Relaxed structures from a DFT study of a Ga vacancy near the interface of SiO2 on the polar faces of Al0.25Ga0.75N

They can include metastable forms and reference structures, such as a clean host or a free molecule. Learned potentials proposed many of the starting structures, and made any amorphous part.

A periodic cell (Al20Ga58H6N75O73Si33, charge +2, net moment 1 μB), relaxed in r2SCAN:
265
Lattice="11.4786 0 0 -0.4415 11.4701 0 0.8757 -0.6175 24.9292" pbc="T T T"
N 8.533 7.178 0.499
N 2.352 8.842 0.472
N 4.654 11.064 0.604
N 9.445 4.157 0.697
N 0.207 6.449 0.715
N 5.466 7.942 0.714
N 6.27 4.908 0.778
N 3.343 5.729 0.756
N 10.799 9.572 0.843
N 1.919 0.426 0.871
N 10.411 1.141 0.924
N 7.256 1.915 0.869
N 1.078 3.403 0.851
N 7.818 10.332 0.857
N 4.169 2.704 0.962
Ga 8.066 5.401 1.216
Ga 10.344 7.721 1.181
Ga 4.143 9.305 1.239
Ga 6.823 0.094 1.346
Ga 3.78 0.855 1.307
Ga 11.197 4.701 1.329
Ga 1.966 7.045 1.27
Ga 7.26 8.532 1.292
Al 1.102 10.076 1.269
Al 0.63 1.664 1.446
Ga 9.047 2.388 1.395
Ga 2.825 3.983 1.434
Al 5.062 6.197 1.408
Al 9.525 10.866 1.424
Ga 5.942 3.176 1.504
N 10.344 7.733 3.206
N 1.16 9.99 3.202
N 6.803 0.099 3.296
N 3.762 0.865 3.294
N 0.664 1.658 3.317
N 9.003 2.409 3.349
N 11.209 4.696 3.285
N 8.076 5.454 3.263
N 5.064 6.266 3.341
N 2.022 7.028 3.272
N 7.238 8.494 3.299
N 4.19 9.217 3.299
N 9.494 10.805 3.297
N 5.941 3.226 3.425
N 2.849 4.02 3.376
Ga 8.592 7.225 3.741
Ga 0.225 6.478 3.848
Ga 10.834 9.53 3.832
Ga 1.984 0.341 3.867
Ga 10.363 1.132 3.916
Ga 4.151 2.664 3.941
Ga 1.071 3.441 3.939
Ga 9.439 4.201 3.901
Al 6.35 4.988 3.924
Al 3.307 5.769 3.917
Al 5.536 8.017 3.93
Al 2.438 8.771 3.895
Ga 4.612 11.04 3.927
Ga 7.236 1.878 3.96
Ga 7.71 10.31 3.952
N 1.949 0.345 5.822
N 6.342 5.009 5.829
N 3.277 5.786 5.831
N 0.225 6.447 5.835
N 2.455 8.745 5.831
N 10.791 9.511 5.788
N 7.652 10.447 5.838
N 10.352 1.128 5.856
N 7.188 1.875 5.903
N 4.121 2.668 5.889
N 1.016 3.458 5.876
N 9.465 4.219 5.859
N 4.604 11.022 5.9
N 5.605 8.088 6.081
Ga 8.989 2.369 6.441
Al 11.205 4.697 6.448
Al 1.962 7 6.436
Ga 10.409 7.758 6.428
Ga 9.414 10.778 6.407
Al 6.776 0.102 6.457
Ga 3.702 0.857 6.483
Ga 0.632 1.632 6.468
Ga 5.893 3.18 6.495
Ga 2.789 3.967 6.464
Ga 8.08 5.349 6.534
Al 4.136 9.321 6.542
Ga 1.078 10.047 6.458
Ga 5.013 6.196 6.598
N 6.873 8.258 6.772
N 6.876 8.368 8.104
N 11.162 4.67 8.328
N 1.896 6.968 8.328
N 10.228 7.775 8.345
N 6.714 0.109 8.364
N 3.646 0.898 8.436
N 0.632 1.578 8.414
N 8.956 2.384 8.361
N 5.841 3.233 8.447
N 2.783 3.921 8.398
N 8.002 5.439 8.446
N 4.09 9.263 8.424
N 1.026 10.1 8.422
N 9.421 10.762 8.351
N 5.001 6.217 8.553
Ga 0.094 6.457 8.938
Ga 7.652 10.388 8.937
Ga 10.298 1.107 8.965
Ga 7.185 1.923 9.023
Al 4.088 2.68 8.96
Ga 1.009 3.386 9.044
Ga 9.415 4.148 9.02
Ga 8.502 7.216 9.023
Ga 2.301 8.762 8.97
Al 1.935 0.375 9.063
Ga 3.199 5.67 9.085
Ga 10.746 9.555 9.076
Ga 4.514 11.068 9.062
Al 6.279 4.938 9.172
Al 5.249 7.99 9.174
N 4.053 2.736 10.791
N 11.568 6.504 10.846
N 7.639 10.258 10.83
N 10.26 1.105 10.863
N 9.396 4.101 10.92
N 8.455 7.261 10.94
N 2.3 8.678 10.898
N 1.964 0.393 11.004
N 7.221 1.91 10.963
N 0.95 3.31 10.982
N 4.486 11.03 11.031
N 6.284 4.928 11.108
N 3.138 5.722 11.058
N 5.284 8.078 11.123
N 10.784 9.579 11.062
Al 1.804 6.95 11.269
Ga 6.751 0.106 11.495
Ga 11.159 4.676 11.526
Ga 9.385 10.822 11.546
Ga 3.773 1.018 11.558
Al 0.514 1.536 11.557
Al 8.987 2.359 11.552
Ga 5.787 3.073 11.602
Ga 8.127 5.413 11.645
Ga 7.154 8.536 11.649
Ga 1.135 10.069 11.618
Ga 2.702 3.879 11.685
Ga 10.258 7.749 11.709
Al 3.884 9.352 11.689
Ga 4.928 6.203 11.82
O 5.042 1.958 13.032
O 2.631 9.795 13.118
O 6.945 -0.086 13.249
O 11.687 0.929 13.161
O 9.283 2.118 13.234
H 2.749 3.733 13.197
O 11.43 5.2 13.237
H 10.37 7.848 13.229
O 8.745 5.355 13.325
O 7.514 8.9 13.397
O 4.981 6.034 13.63
O 9.071 11.017 13.682
Si 10.275 1.074 13.951
Si 7.486 10.385 14.017
Si 10.119 5.28 14.174
O 3.254 7.708 14.547
Si 5.201 2.277 14.649
O 6.385 3.417 14.722
Si 2.991 9.292 14.688
O 4.396 10.044 14.882
Si 4.115 6.374 14.956
O 3.734 2.732 15.149
O 10.159 3.992 15.139
O 2.978 5.241 15.23
O 10.135 6.564 15.183
O 5.626 1.014 15.544
O 10.605 1.457 15.478
O 6.914 10.457 15.532
O 1.146 3.233 15.646
Si 2.674 3.757 15.82
O 7.768 5.607 15.84
O 1.904 9.55 15.844
Si 5.37 10.911 15.847
Si 11.057 2.962 15.978
Si 7.118 4.1 16.023
O 5.015 6.63 16.315
Si 8.957 6.682 16.276
O 8.652 8.281 16.494
O 10.936 9.667 16.646
O 8.123 3.033 16.701
O 5.901 4.308 17.076
Si 0.974 9.399 17.188
Si 9.483 9.403 17.342
O 4.877 10.564 17.332
O 2.938 3.793 17.389
O 10.606 3.1 17.535
Si 5.568 5.793 17.637
O 8.614 10.752 17.604
O 9.457 6.188 17.733
O 1.081 7.934 17.916
Si 9.052 2.987 18.044
O 1.443 10.535 18.266
O 6.905 6.297 18.455
Si 3.119 4.614 18.748
O 4.372 5.647 18.7
O 8.879 1.604 18.835
O 9.881 8.924 18.844
Si 5.373 -0.452 18.889
Si 8.475 0.054 18.932
Si 8.409 5.79 18.907
O 8.55 4.176 19.04
O 1.817 5.541 18.997
O 6.901 -0.06 19.137
O 4.485 0.893 19.102
Si 1.382 7.071 19.284
Si 1.697 -0.37 19.793
O 3.406 3.438 19.805
O 4.46 9.733 19.78
O 2.11 1.181 19.995
O 2.607 7.817 20.029
Si 3.596 1.859 20.076
Si 9.949 9.853 20.184
O 8.664 10.812 20.248
O 11.204 10.86 20.22
O 8.888 6.497 20.277
O 11.569 6.915 20.272
Si 3.287 9.112 20.715
O 2.169 10.274 20.842
Si 10.17 7.136 21.038
O 9.998 8.724 21.325
O 4.374 1.902 21.494
O 5.829 -0.248 22.078
O 3.688 8.663 22.238
Si 5.286 1.171 22.581
O 10.114 6.459 22.55
O 6.183 8.644 23.183
O 5.388 4.191 23.257
O 11.52 4.288 23.299
O 1.602 7.319 23.268
O 6.487 1.941 23.371
O 10.23 1.92 23.39
O 8.819 4.126 23.428
O 2.796 4.69 23.385
O 7.421 6.25 23.417
O 1.591 0.88 23.501
Si 2.758 8.382 23.548
Ga 6.051 10.386 23.516
O 8.238 -0.554 23.587
O 4.708 6.618 23.572
O 8.757 8.324 23.604
O 10.377 10.343 23.635
O 4.179 0.661 23.74
Ga 7.055 3.715 23.724
Ga 1.239 5.577 23.671
Si 8.983 6.736 23.671
O 2.059 9.86 23.702
Si 10.252 3.464 23.8
Ga 11.322 0.593 23.86
Si 4.247 5.08 23.874
Si 6.182 7.242 23.853
Si 2.766 -0.049 24.032
Si 8.899 9.859 24.003
H 11.623 9.056 24.75
H 8.088 1.269 24.772
H 1.992 2.779 24.754
H 5.133 2.128 24.876

A periodic cell (Al20Ga58H6N75O73Si33, charge +3), relaxed in r2SCAN:
265
Lattice="11.4786 0 0 -0.4415 11.4701 0 0.8757 -0.6175 24.9292" pbc="T T T"
N 2.308 8.812 0.44
N 8.499 7.14 0.487
N 4.646 11.039 0.589
N 9.422 4.113 0.686
N 6.234 4.853 0.739
N 3.299 5.69 0.706
N 0.177 6.417 0.695
N 5.416 7.902 0.666
N 1.044 3.371 0.843
N 1.896 0.395 0.869
N 10.382 1.099 0.943
N 7.23 1.862 0.892
N 4.139 2.669 0.949
N 10.76 9.547 0.854
N 7.79 10.305 0.856
Ga 8.025 5.342 1.149
Ga 10.323 7.693 1.135
Ga 1.942 7.013 1.24
Ga 7.19 8.509 1.22
Ga 4.097 9.281 1.195
Ga 3.76 0.82 1.287
Ga 11.17 4.672 1.314
Al 1.072 10.048 1.252
Ga 6.798 0.044 1.372
Al 0.607 1.632 1.439
Ga 9.021 2.353 1.393
Ga 2.797 3.952 1.409
Al 5.02 6.145 1.353
Al 9.484 10.831 1.442
Ga 5.912 3.133 1.492
N 8.043 5.407 3.237
N 10.3 7.712 3.216
N 7.155 8.451 3.241
N 4.117 9.214 3.199
N 1.117 9.971 3.192
N 3.751 0.833 3.283
N 0.638 1.63 3.316
N 11.182 4.677 3.282
N 5.018 6.183 3.253
N 1.989 7 3.254
N 9.438 10.765 3.343
N 6.814 0.027 3.365
N 8.982 2.385 3.357
N 5.927 3.171 3.419
N 2.819 3.978 3.355
Ga 8.518 7.195 3.488
Ga 0.201 6.459 3.829
Ga 10.816 9.508 3.826
Ga 1.972 0.321 3.852
Ga 10.342 1.113 3.9
Ga 4.127 2.631 3.926
Ga 1.05 3.419 3.931
Ga 9.417 4.183 3.888
Al 6.308 4.952 3.887
Al 3.281 5.729 3.897
Al 5.4 7.954 3.89
Al 2.407 8.752 3.871
Ga 7.677 10.187 3.94
Ga 4.579 10.986 3.918
Ga 7.222 1.838 3.965
N 5.303 7.994 5.717
N 1.954 0.366 5.814
N 6.316 4.959 5.803
N 3.247 5.727 5.81
N 0.207 6.454 5.833
N 2.395 8.755 5.818
N 10.813 9.552 5.794
N 10.339 1.123 5.852
N 7.211 1.794 5.917
N 4.113 2.639 5.879
N 0.995 3.456 5.873
N 9.455 4.227 5.86
N 4.607 10.996 5.903
N 7.662 10.157 6.046
Al 2.003 6.986 6.409
Al 4.182 9.223 6.439
Al 6.728 0.069 6.54
Ga 3.714 0.837 6.486
Ga 0.649 1.646 6.476
Ga 8.993 2.355 6.462
Ga 5.868 3.137 6.485
Ga 2.791 3.959 6.45
Al 11.205 4.703 6.462
Ga 5.035 6.319 6.479
Ga 10.659 7.86 6.546
Ga 1.133 10.08 6.46
Ga 9.547 10.831 6.488
Ga 7.985 5.133 6.603
N 7.755 8.868 6.675
N 7.596 8.796 7.928
N 11.201 4.699 8.341
N 1.952 6.988 8.314
N 6.738 0.176 8.413
N 3.685 0.909 8.443
N 0.678 1.615 8.42
N 8.986 2.424 8.377
N 5.873 3.275 8.439
N 2.821 3.935 8.392
N 10.35 7.806 8.398
N 4.187 9.257 8.393
N 1.08 10.136 8.432
N 9.514 10.85 8.396
N 8.037 5.477 8.45
N 5.073 6.283 8.521
Ga 10.356 1.178 9.011
Al 4.125 2.696 8.961
Ga 9.465 4.179 9.05
Ga 0.177 6.464 8.982
Ga 8.588 7.256 8.996
Ga 2.347 8.791 8.954
Ga 7.715 10.491 8.995
Al 1.979 0.411 9.087
Ga 7.206 1.977 9.054
Ga 1.055 3.414 9.06
Ga 3.25 5.68 9.054
Ga 10.812 9.612 9.143
Ga 4.547 11.075 9.081
Al 6.298 4.984 9.177
Al 5.074 7.944 9.329
N 4.093 2.767 10.789
N 10.299 1.153 10.898
N 9.436 4.14 10.938
N 0.151 6.532 10.884
N 8.495 7.301 10.913
N 2.357 8.716 10.889
N 7.69 10.319 10.874
N 2.001 0.431 11.027
N 7.255 1.955 10.991
N 0.99 3.343 10.998
N 3.195 5.758 11.033
N 6.316 4.963 11.113
N 10.83 9.62 11.108
N 4.521 11.056 11.05
N 5.305 8.106 11.19
Al 1.868 6.987 11.283
Ga 6.784 0.148 11.527
Ga 3.814 1.057 11.586
Al 0.552 1.571 11.596
Al 9.02 2.401 11.585
Ga 5.816 3.107 11.623
Ga 11.203 4.705 11.562
Ga 8.161 5.454 11.647
Ga 9.429 10.872 11.61
Ga 2.748 3.914 11.681
Ga 10.3 7.778 11.726
Ga 7.207 8.581 11.651
Al 3.908 9.402 11.745
Ga 1.183 10.106 11.655
Ga 4.962 6.205 11.869
O 5.039 1.969 13.035
O 2.619 9.82 13.131
O 11.704 0.944 13.19
H 2.812 3.817 13.195
H 10.354 7.859 13.249
O 6.954 -0.055 13.279
O 9.306 2.144 13.262
O 11.437 5.218 13.273
O 8.753 5.379 13.33
O 7.532 8.927 13.406
O 4.988 6.022 13.665
O 9.085 11.043 13.704
Si 10.293 1.099 13.985
Si 7.492 10.407 14.041
Si 10.117 5.298 14.199
O 3.251 7.715 14.512
Si 5.187 2.288 14.662
O 6.377 3.42 14.725
Si 2.983 9.296 14.704
O 4.393 10.044 14.873
Si 4.102 6.384 14.977
O 3.716 2.75 15.138
O 10.146 4.009 15.161
O 2.961 5.258 15.247
O 10.123 6.585 15.2
O 5.599 1.016 15.549
O 10.611 1.476 15.511
O 6.905 10.466 15.548
O 1.133 3.259 15.67
Si 2.664 3.77 15.837
O 7.753 5.62 15.836
O 1.899 9.542 15.857
Si 5.356 10.915 15.855
Si 11.046 2.988 16.011
Si 7.103 4.115 16.028
O 4.986 6.661 16.336
Si 8.939 6.693 16.289
O 8.631 8.29 16.508
O 10.923 9.662 16.644
O 8.104 3.049 16.714
O 5.875 4.331 17.065
Si 0.956 9.391 17.198
O 4.846 10.561 17.331
O 2.948 3.791 17.4
Si 9.472 9.409 17.351
O 10.583 3.122 17.562
Si 5.545 5.808 17.649
O 8.613 10.763 17.609
O 9.434 6.188 17.743
O 1.064 7.921 17.912
Si 9.026 2.998 18.062
O 1.418 10.525 18.277
O 6.885 6.31 18.459
O 4.357 5.652 18.718
O 8.852 1.61 18.844
Si 3.109 4.613 18.764
Si 5.353 -0.458 18.891
Si 8.459 0.057 18.936
Si 8.384 5.796 18.916
O 9.875 8.93 18.852
O 1.801 5.534 19.004
O 6.884 -0.07 19.125
O 4.468 0.889 19.108
O 8.517 4.183 19.058
Si 1.362 7.065 19.284
Si 1.674 -0.369 19.799
O 3.396 3.436 19.82
O 4.44 9.725 19.779
O 2.085 1.184 19.988
O 2.578 7.82 20.033
Si 3.573 1.854 20.078
Si 9.93 9.855 20.194
O 11.186 10.86 20.243
O 8.86 6.506 20.285
O 11.546 6.912 20.268
O 8.644 10.814 20.254
Si 3.263 9.113 20.713
O 2.156 10.285 20.85
Si 10.15 7.137 21.034
O 9.973 8.722 21.335
O 4.337 1.879 21.506
O 5.814 -0.273 22.056
O 3.649 8.663 22.244
O 10.1 6.443 22.544
Si 5.257 1.133 22.572
O 5.359 4.154 23.222
O 1.552 7.291 23.249
O 6.16 8.619 23.151
O 11.492 4.244 23.287
O 2.759 4.658 23.334
O 6.455 1.897 23.378
O 10.192 1.871 23.394
O 8.795 4.094 23.426
O 7.394 6.22 23.383
O 1.563 0.868 23.52
O 4.674 6.581 23.52
Si 2.701 8.361 23.532
Ga 6.042 10.361 23.492
O 8.229 -0.578 23.572
Ga 1.206 5.544 23.634
Si 8.953 6.702 23.647
O 8.724 8.292 23.622
O 10.367 10.302 23.647
O 4.156 0.601 23.731
Ga 7.022 3.668 23.692
O 1.986 9.832 23.705
Si 10.227 3.419 23.783
Si 4.21 5.044 23.823
Si 6.144 7.209 23.805
Ga 11.297 0.555 23.86
Si 2.733 -0.081 24.027
Si 8.88 9.833 23.996
H 1.951 2.741 24.746
H 8.06 1.198 24.795
H 11.573 9.058 24.763
H 5.117 2.094 24.863

A periodic cell (Al20Ga58H6N75O73Si33, charge +1), relaxed in r2SCAN:
265
Lattice="11.4786 0 0 -0.4415 11.4701 0 0.8757 -0.6175 24.9292" pbc="T T T"
N 2.308 8.804 0.45
N 8.507 7.127 0.496
N 4.64 11.031 0.616
N 9.412 4.106 0.697
N 3.304 5.676 0.721
N 0.172 6.407 0.707
N 5.438 7.891 0.71
N 6.254 4.847 0.759
N 1.891 0.378 0.876
N 7.228 1.839 0.912
N 1.042 3.347 0.851
N 10.753 9.526 0.879
N 7.786 10.26 0.886
N 10.373 1.074 0.963
N 4.143 2.657 0.962
Ga 8.045 5.362 1.249
Ga 10.3 7.666 1.23
Ga 4.102 9.264 1.221
Ga 3.752 0.811 1.319
Ga 11.168 4.657 1.328
Ga 1.936 6.998 1.26
Ga 7.238 8.444 1.343
Al 1.059 10.029 1.28
Ga 6.805 0.018 1.404
Ga 9.019 2.345 1.415
Ga 2.794 3.936 1.423
Al 5.028 6.13 1.379
Al 0.597 1.611 1.463
Ga 5.918 3.125 1.511
Al 9.474 10.803 1.484
N 8.062 5.403 3.25
N 10.295 7.679 3.223
N 4.118 9.204 3.217
N 1.103 9.956 3.206
N 3.735 0.828 3.299
N 0.623 1.605 3.332
N 11.188 4.652 3.276
N 5.02 6.176 3.273
N 1.994 6.988 3.251
N 7.198 8.387 3.333
N 6.809 0.007 3.388
N 8.98 2.359 3.364
N 5.927 3.165 3.43
N 2.817 3.967 3.361
N 9.412 10.737 3.378
Ga 1.955 0.299 3.878
Ga 10.323 1.082 3.936
Ga 4.13 2.63 3.947
Ga 1.045 3.4 3.938
Ga 9.419 4.161 3.91
Al 6.335 4.949 3.906
Al 3.279 5.722 3.906
Ga 0.198 6.44 3.853
Al 5.42 7.947 3.9
Al 2.395 8.737 3.878
Ga 10.794 9.463 3.86
Ga 4.569 10.986 3.934
Ga 7.222 1.829 3.983
Ga 8.575 7.137 3.972
Ga 7.651 10.145 3.996
N 5.279 8.021 5.743
N 1.921 0.323 5.829
N 6.375 5.001 5.801
N 3.242 5.742 5.809
N 0.211 6.423 5.83
N 2.372 8.749 5.807
N 10.732 9.458 5.814
N 10.294 1.072 5.879
N 7.2 1.803 5.921
N 4.13 2.653 5.891
N 1.004 3.419 5.873
N 9.468 4.183 5.859
N 4.582 11.018 5.904
N 7.527 10.107 6.165
Ga 2.791 3.963 6.445
Al 11.206 4.681 6.432
Ga 8.155 5.529 6.416
Al 1.943 6.986 6.402
Ga 10.236 7.646 6.361
Al 4.123 9.259 6.436
Ga 3.68 0.852 6.483
Ga 0.616 1.613 6.473
Ga 8.977 2.391 6.463
Ga 5.917 3.208 6.477
Ga 5.046 6.294 6.464
Ga 1.039 10.01 6.455
Ga 9.494 10.758 6.508
Al 6.69 0.11 6.566
N 7.345 8.832 6.76
N 7.187 8.783 8.121
N 11.194 4.702 8.318
N 1.936 7.002 8.307
N 10.265 7.807 8.331
N 6.715 0.219 8.432
N 3.657 0.931 8.437
N 0.656 1.619 8.416
N 8.973 2.432 8.38
N 5.863 3.296 8.43
N 2.818 3.964 8.384
N 8.041 5.52 8.387
N 4.17 9.297 8.36
N 1.057 10.127 8.422
N 9.467 10.834 8.414
N 5.084 6.315 8.474
Al 4.117 2.722 8.938
Ga 0.126 6.499 8.901
Ga 2.371 8.797 8.916
Ga 10.329 1.177 8.991
Ga 7.196 2.007 9.047
Ga 1.046 3.434 9.031
Ga 9.428 4.218 8.986
Ga 3.283 5.731 9.011
Ga 8.554 7.265 9.021
Ga 7.669 10.484 9.008
Al 1.952 0.407 9.059
Al 6.324 5.015 9.095
Al 5.374 8.068 9.087
Ga 10.783 9.567 9.079
Ga 4.528 11.102 9.06
N 4.087 2.78 10.774
N 0.139 6.551 10.828
N 10.298 1.174 10.886
N 9.427 4.165 10.898
N 8.499 7.321 10.944
N 2.359 8.733 10.851
N 7.686 10.355 10.897
N 1.992 0.438 11.007
N 7.251 1.983 10.989
N 0.991 3.361 10.975
N 3.202 5.776 10.995
N 4.521 11.079 11.034
N 6.319 4.989 11.058
N 5.357 8.142 11.066
N 10.825 9.624 11.072
Al 1.866 7 11.177
Ga 6.779 0.181 11.527
Ga 3.802 1.066 11.547
Ga 11.195 4.729 11.499
Al 0.553 1.592 11.567
Al 9.02 2.431 11.557
Ga 5.811 3.143 11.581
Ga 2.749 3.946 11.646
Ga 8.153 5.468 11.621
Ga 7.207 8.606 11.649
Ga 1.184 10.102 11.595
Ga 9.436 10.886 11.557
Ga 10.31 7.79 11.701
Al 3.937 9.39 11.651
Ga 4.977 6.266 11.763
O 5.048 1.996 13.021
O 2.661 9.801 13.104
O 11.714 0.993 13.177
O 9.309 2.18 13.244
H 2.808 3.841 13.163
O 11.405 5.211 13.23
H 10.403 7.865 13.224
O 6.952 -0.016 13.288
O 8.716 5.356 13.325
O 7.524 8.958 13.413
O 4.999 6.091 13.586
O 9.091 11.075 13.705
Si 10.296 1.129 13.955
Si 7.503 10.444 14.028
Si 10.096 5.298 14.161
Si 5.195 2.293 14.639
O 3.269 7.726 14.562
O 6.376 3.436 14.731
Si 3.005 9.309 14.677
Si 4.145 6.396 14.929
O 4.405 10.065 14.888
O 3.722 2.738 15.136
O 10.15 4.037 15.164
O 3.016 5.256 15.212
O 10.112 6.593 15.165
O 10.619 1.501 15.488
O 6.928 10.497 15.547
O 5.61 1.037 15.553
O 1.145 3.288 15.65
Si 2.684 3.783 15.808
O 7.763 5.614 15.85
O 1.909 9.56 15.834
Si 5.378 10.935 15.85
Si 11.059 3.006 15.987
Si 7.119 4.105 16.029
O 5.045 6.633 16.296
Si 8.952 6.693 16.274
O 8.645 8.29 16.51
O 10.941 9.664 16.648
O 8.126 3.035 16.703
O 5.909 4.312 17.093
Si 0.984 9.395 17.179
Si 9.489 9.408 17.349
O 4.894 10.571 17.337
O 2.952 3.815 17.378
O 10.608 3.124 17.548
Si 5.578 5.805 17.628
O 8.632 10.763 17.614
O 9.462 6.193 17.729
O 1.085 7.927 17.908
Si 9.053 2.996 18.048
O 1.453 10.527 18.263
O 6.91 6.314 18.452
Si 3.135 4.623 18.744
O 4.377 5.669 18.69
O 8.879 1.613 18.84
O 9.887 8.927 18.85
Si 5.387 -0.461 18.898
Si 8.488 0.058 18.944
Si 8.412 5.801 18.904
O 8.544 4.186 19.039
O 1.828 5.54 19.008
O 4.5 0.887 19.104
O 6.915 -0.072 19.154
Si 1.38 7.071 19.284
Si 1.709 -0.368 19.785
O 3.438 3.436 19.79
O 4.469 9.722 19.784
O 2.115 1.188 19.968
O 2.596 7.832 20.026
Si 3.606 1.855 20.071
Si 9.962 9.85 20.194
O 11.22 10.853 20.221
O 8.887 6.507 20.273
O 11.563 6.906 20.266
O 8.684 10.82 20.258
Si 3.289 9.113 20.724
O 2.191 10.296 20.84
Si 10.17 7.128 21.049
O 10.012 8.719 21.331
O 4.363 1.875 21.498
O 5.812 -0.287 22.093
O 3.661 8.647 22.247
Si 5.259 1.128 22.593
O 10.101 6.434 22.55
O 5.366 4.149 23.236
O 1.571 7.278 23.241
O 6.159 8.614 23.194
O 11.49 4.24 23.299
O 2.768 4.667 23.342
O 6.456 1.895 23.389
O 10.206 1.865 23.406
O 8.796 4.069 23.396
O 7.405 6.213 23.408
O 1.549 0.844 23.523
Si 2.712 8.35 23.547
Ga 6.039 10.356 23.542
O 4.696 6.577 23.553
O 8.736 8.285 23.598
O 7.787 10.875 23.61
O 4.137 0.618 23.732
Ga 7.033 3.674 23.729
Ga 1.206 5.538 23.672
Si 8.965 6.698 23.678
O 2.003 9.826 23.689
O 10.354 10.288 23.66
Si 10.222 3.415 23.804
Si 4.219 5.04 23.846
Ga 11.285 0.537 23.898
Si 6.165 7.204 23.855
Si 2.727 -0.091 24.04
Si 8.876 9.806 24.034
H 8.059 1.173 24.815
H 1.949 2.71 24.754
H 11.555 9.023 24.789
H 5.12 2.078 24.877
